hexagonal LaNiSb [P63/mmc, no. 194] (r2SCAN structure) was studied in r2SCAN with spin–orbit coupling, where its ballistic conductance per unit area across the (0001) plane equals 0.108 ×10¹⁵ S/m², its ballistic conductance per unit area across the (10-10) plane equals 0.217 ×10¹⁵ S/m², its ballistic conductance per unit area across the (11-20) plane equals 0.214 ×10¹⁵ S/m² and its ballistic conductance per unit area across the (10-11) plane equals 0.207 ×10¹⁵ S/m².
Within r²SCAN, an O atom (bonded to 1 In, 2 Ga and 1 Zn; 3.45 Å from the defect) at an O vacancy holding two H (charge +2; as one H on metal and a hydroxyl; the missing O was bonded to 2 In, 1 Ga and 1 Zn; nearest metals Ga at 2.0 Å, In at 2.2 Å, Zn at 2.5 Å, In at 2.5 Å and Zn at 3.2 Å) in InGaZnO4 in the amorphous phase (remark: such values missed their lab check; a learned potential made the glass) is found to have a NQCC C_Q for ¹⁷O of -2.85 MHz and an EFG tensor asymmetry of 0.57.
An F atom (bonded to Hf; one of 4 alike) of intact adsorbed HfF4 on α-cristobalite SiO2(101) surface with 4.9 single silanol groups per nm² (coverage 0.61 per nm²) was studied in HSE06 ΔSCF on r2SCAN+rVV10 geometries (remark: its lab check passed, but had no case like this), where its F 1s core-electron binding energy (CEBE) from the adsorbate-free substrate's vacuum level on a scale anchored to one measured line equals 690.91 eV.
the reaction cyclo[C(CHCH3)CHCHCHCHCH]* → cyclo[C(CHCH2)CHCHCHCHCH]* + H* on Mo(321) was studied in harmonic transition-state theory on r2SCAN+rVV10//rev-vdW-DF2 (remark: the same calculation in rev-vdW-DF2 missed its lab check on barriers), where its log10 of the forward rate constant in s⁻¹ at 200 °C equals 10.3, its log10 of the forward rate constant in s⁻¹ at 300 °C equals 10.7, its log10 of the forward rate constant in s⁻¹ at 400 °C equals 11.0 and its log10 of the reverse rate coefficient in s⁻¹ per surface site at 300 °C, for unit coverages of the reacting species equals 4.9.
Ga_Ge at the perfect screw dislocation in cubic germanium [Fd-3m, no. 227] (Burgers vector 1/2⟨110⟩, line along ⟨110⟩, core structure: glide set, reconstructed with a double period, one defect per 16.1 Å of line) was studied in r²SCAN, where its nearest-neighbor distance of Ga in bulk, q = -1 equals 2.43 Å and its net charge on the gallium atom from Löwdin population analysis, for the bulk defect with total charge -1 equals -0.12 e.
Within r²SCAN, h-BN-like bulk Al0.67Sc0.33N (layers kept flat) with 6.25% of the cations replaced by Be and 2.08% of the N atoms removed for charge compensation (stress-free, one quasi-random Al29Sc16Be3N47 cell) (remark: not checked against measurements) is found to have an energy referenced to the wurtzite polymorph of 102.4 meV per formula unit.
Within r2SCAN+rVV10, Yb-doped layered hexagonal GaN (4.17% of cation sites, layers held flat) (stress-free, one quasi-random Ga46Yb2N48 cell) (remark: not checked against measurements) is found to have a cell length a of 3.329 Å and a c of 4.697 Å.
Interstitial F in ZrO2 [P42/nmc] was studied in HSE06 (remark: a lower state may be missing; the host's gap may be too narrow; this method missed its lab check), where its (3+/+) CTL above the VBM equals 1.63 eV, its (3+/+) CTL below the CBM equals 4.11 eV, its (+/-) CTL above the VBM equals 2.14 eV and its (+/-) CTL below the CBM equals 3.60 eV.
diffusion of the Ti vacancy along the Σ5 (310)[001] symmetric tilt grain boundary in rock-salt TiN was studied in RPBE (remark: not checked against measurements), where its [001] migration barrier equals 2.73 eV, its [1-30] migration barrier equals 2.11 eV, its lowest-direction migration energy relative to bulk equals -1.43 eV and its migration barrier in the easiest direction minus the bulk's, plus the segregation energy equals -1.71 eV.
Within PBEsol on HSE06 geometries, a nitrogen–vacancy defect pair (N_O–V_Zn) in wurtzite zinc(II) oxide [P63mc, no. 186] (charge 0, spin 1/2, about C1 symmetry, nucleus: Zn with 3 O at 1.96 to 1.99 Å and 1 N at 1.99 Å, 1.99 Å from the atom with the most spin) (remark: this charge is never the stable one; the isotropic part lacks core polarization) is found to have a ⁶⁷Zn isotropic hyperfine interaction A_iso of -11.0 MHz and a b(⁶⁷Zn) (hyperfine convention A∥ = a + 2b) of 2.84 MHz.
the gas-phase EI fragmentation pathway FeCl2(CO)4 + e⁻ → FeCl(CO)4 + Cl⁺ + 2e⁻ was studied in B2GP-PLYP-D3(BJ)//ωB97X-D3(BJ) (remark: not checked against measurements; the double hybrid and the other functionals disagree), where its thermodynamic energy threshold E_thr at 0 K equals 14.57 eV.
Within r2SCAN molecular dynamics, one impact of a neutral 25 eV Ar atom on pristine monoclinic HfO2(-111) (incident along the normal, aimed at a point 0.1 Å from the highest atom, which is O, on a line that passes 0.10 Å from O at the top and 1.82 Å from Hf 0.9 Å below the top, slab at 0 K, depths below the host's highest atom, negative above it) (remark: one trajectory, not a mean) is found to have a lattice kinetic energy of the slab at time 77.5 fs of 9.43 eV, a lattice kinetic energy of the slab at time 117.6 fs of 8.91 eV, a lattice kinetic energy of the slab at time 158.2 fs of 9.23 eV, a lattice kinetic energy of the slab at time 197.2 fs of 8.06 eV, a lattice kinetic energy of the slab at time 236.2 fs of 10.67 eV and a lattice kinetic energy of the slab at time 278.2 fs of 7.43 eV.
Within HSE06, a zinc–vacancy defect pair (Zn_Al–V_Al) in 2H-aluminum nitride (in the lowest form on its migration path) (remark: the pair may not be bound; a rival form or path lies close; not checked against measurements) is found to have a lowest of the three principal elastic dipole components, charge -4, Fermi level pinned to the VBM (positive = lattice dilation) of -10.4 eV, an intermediate principal value of the elastic dipole tensor (positive = expansive) for charge state -4, Fermi level at the VBM of 33.8 eV and a maximum eigenvalue of the elastic dipole tensor Pij for q = -4 and EF = E_VBM (positive = expansive) of 34.1 eV.
Within HSE06 on r2SCAN geometries, a Ga atom (bonded to 4 O; 3.39 Å from the defect) at interstitial H (charge +1; as a hydroxyl; nearest metals Ga at 2.3 Å, Ga at 2.4 Å, Ga at 2.5 Å, Ga at 2.8 Å and Ga at 3.4 Å) in amorphous indium-gallium oxide (1:5 In:Ga) (remark: such values missed their lab check; a learned potential made the glass; includes a lasting rearrangement of the glass) is found to have a ⁷¹Ga quadrupolar coupling constant C_Q of 17.4 MHz.
the reaction MoO2(NH3)Br* → MoO2(HBr)(NH2)* on Mo/N-terminated β-Mo2N(001) was studied in r2SCAN+rVV10//rev-vdW-DF2 (remark: this method puts whole depositions too far uphill), where its reaction energy relative to isolated adsorbed species, without coadsorbate interactions equals 1.55 eV.
ClF3/(2×2)-O/Ir(111) with a quarter monolayer of fcc-site O (coverage 0.98 per nm², reacted: split into Cl (on Ir) and 3 × F (on Ir), 3 Cl-F bonds opened) was studied in vdW-DF2 (remark: not checked against measurements; other products may be lower), where its reactive chemisorption energy, gas-phase reference (negative = exothermic) equals -6.49 eV.
Within optB88-vdW//rev-vdW-DF2, the reaction Al(Me-amd)Cl2* → AlCl2* + Me-amd* on Al/Ir-terminated IrAl(110) (Me-amd: N,N'-dimethylacetamidinate) (remark: this method puts whole depositions too far uphill) is found to have a reaction energy relative to isolated adsorbed species, without coadsorbate interactions of 0.26 eV.
gaseous TiCp2Cl2 (name: dichlorobis(cyclopentadienyl)titanium) was studied in binary-encounter-Bethe (BEB) theory on Hartree-Fock orbitals with an ωB97M-V threshold (remark: not checked against measurements; Hartree-Fock's electronic state may differ from DFT's), where its total electron-impact ionization cross section at 10 eV equals 0.430 Å², its total electron-impact ionization cross section at 12 eV equals 1.69 Å², its total electron-impact ionization cross section at 15 eV equals 4.96 Å², its total electron-impact ionization cross section at 20 eV equals 11.3 Å², its total electron-impact ionization cross section at 30 eV equals 20.7 Å² and its total electron-impact ionization cross section at 50 eV equals 28.6 Å².
Within ωB97M-V without VV10//ωB97X-D3(BJ), gaseous GaMe2(hfac) (name: (hexafluoroacetylacetonato)dimethylgallium) is found to have a dipole moment μ of 0.64 D.
gaseous PtBr4 (name: platinum tetrabromide) was studied in B2GP-PLYP-D3(BJ)//ωB97X-D3(BJ) (remark: the singlet is spin-contaminated, so the true gap is probably about twice this; a ground state's spin is unsure), where its triplet-to-singlet electronic energy change equals 0.18 eV.
gaseous Ta(NMe2)4 (name: tetrakis(dimethylamido)tantalum) was studied in ωB97X-D3(BJ), where its Hirshfeld atomic charge of Ta equals 0.62 e, its Hirshfeld charge per dimethylamido ligand equals -0.15 e, its spin population (Hirshfeld) of the tantalum atom equals 0.79 and its ρ_spin(Hirshfeld) per NMe₂ ligand equals 0.05.
Within CCSD(T)//PBE0-D3(BJ), the gas-phase reaction La(OtBu)3 + H2O → La(OH)(OtBu)2 + tBuOH (remark: not checked against measurements) is found to have a reaction enthalpy change, ΔH_rxn (298 K) of 14.0 kJ mol⁻¹.
Within detailed balance with unit sticking on RPBE//rev-vdW-DF2, C2H4 adsorbed on Si-terminated tetragonal WSi2(112) (remark: the same calculation in rev-vdW-DF2 missed its lab check on binding energies) is found to have a log10 k_des (s⁻¹) at 200 °C of 9.5, a log10 k_des (s⁻¹) at 300 °C of 10.8 and a log10 k_des (s⁻¹) at 400 °C of 11.7.
Zn/Hf co-doped rocksalt AlN with 12.5% Zn and 12.5% Hf on the cation sites (stress-free, one quasi-random Al36Zn6Hf6N48 cell) was studied in r2SCAN+rVV10, where its cell volume divided by the number of cation sites equals 18.00 Å3.
Within r2SCAN ΔSCF on r2SCAN+rVV10 geometries, a surface O atom (bonded to H and 2 Al, and to Ga of the adsorbate; donating 2 H bonds to O; level with the adsorbate-free surface's top heavy atom) beside intact adsorbed GaMe on surface-hydroxylated (0001) α-Al2O3 (areal density of bridging OH = 15.3 nm⁻²) (coverage 0.73 per nm²) (remark: its lab check passed, but had no case like this) is found to have an O 1s core-electron binding energy (CEBE) from the adsorbate-free substrate's vacuum level on a scale anchored to one measured line of 535.76 eV, an O 1s binding energy shift relative to the substrate peak of 1.52 eV, a ΔBE_initial(O 1s) vs. substrate peak of 1.22 eV and a final-state (screening) contribution to the O 1s binding energy shift from the substrate line of 0.30 eV.
Within a collision-limit estimate on ωB97M-V//PBE0-D3(BJ), the gas-phase reaction Ga(guan) → Ga + guan (guan: N,N'-diisopropyl-2-dimethylamidoguanidinato) (remark: not checked against measurements; unsure, as CCSD(T) disagrees) is found to have a log₁₀ of the upper-bound high-pressure-limit rate coefficient in s⁻¹ at 200 °C of -22.4, a log₁₀ of the upper-bound high-pressure-limit rate coefficient in s⁻¹ at 300 °C of -15.5 and a log₁₀ of the upper-bound high-pressure-limit rate coefficient in s⁻¹ at 400 °C of -10.6.
gaseous ZnEt(NHtBu) (name: (tert-butylamido)(ethyl)zinc) was studied in ωB97M-V//ωB97X-D3(BJ) (remark: the ion is at best metastable), where its weight of Zn-centered 4s orbitals in the relaxed anion's excess-electron orbital equals 34 %, its weight of C-centered 2p orbitals in the relaxed anion's excess-electron orbital equals 10 %, its weight of C-centered 2s orbitals in the relaxed anion's excess-electron orbital equals 5 %, its proportion of the added electron's orbital lying outside the occupied shells of the free atoms at the optimized anion geometry equals 43 % and its r_rms of the extra electron's orbital in the relaxed anion equals 2.7 Å.
Within rev-vdW-DF2//r2SCAN+rVV10, an inhibitor layer of methoxytrimethylsilane (bound by SiMe3(OMe) → SiC4H11O* + ½ H2) on bare Ru(0001) (1.57 nm² cell) (remark: r2SCAN+rVV10 missed its lab check on layers' densities and losses; a molecule has in effect broken) is found to have a saturation coverage, until sites run out or further molecules gain over 0.9 eV less than the first of 2.5 molecules per nm².
Within PBEsol, the band of the Si-H stretch of SiH bonded to three Si (one mode per cell) at the reacting site after the step Si2H5* → SiH* + SiH4(g) (at two bonded surface atoms (Si-Si2H5 and Si-H)) on otherwise H-terminated Si(110) (1.3 nm² cell) (remark: the product may have lower forms) is found to have a mean length of the bonds involved in the stretch of 1.503 Å.
An O atom (bonded to 3 In and 1 Zn; 3.11 Å from the defect) at an O vacancy (charge +2; the missing O was bonded to 1 In and 2 Zn; nearest metals In at 2.4 Å, Zn at 2.4 Å, Zn at 2.7 Å, In at 3.6 Å and In at 3.7 Å) in amorphous In-Zn oxide (In:Zn = 5:1) was studied in r²SCAN (remark: such values missed their lab check; a learned potential made the glass), where its NQCC C_Q for ¹⁷O equals -1.98 MHz and its EFG tensor asymmetry equals 0.57.
bismuth-doped ZrO2 in the polar Pca2_1 phase, Bi on 12.5% of cation sites with compensating V_O on 3.12% of O sites (stress-free, one quasi-random Zr28Bi4O62 cell, lowest unconstrained path found for polarization reversal in 32 formula units) was studied in r2SCAN+rVV10 (remark: not checked against measurements), where its barrier height for polarization switching equals 62.5 meV per formula unit.
Within a collision-limit estimate on r2SCAN-D4//PBE0-D3(BJ), the gas-phase reaction IrCp(CO)(NH3) → IrCp(CO) + NH3 (remark: not checked against measurements; a ground state's spin is unsure) is found to have a log₁₀ of the upper-bound high-pressure-limit rate coefficient in s⁻¹ at 200 °C of 3.2, a log₁₀ of the upper-bound high-pressure-limit rate coefficient in s⁻¹ at 300 °C of 5.8 and a log₁₀ of the upper-bound high-pressure-limit rate coefficient in s⁻¹ at 400 °C of 7.7.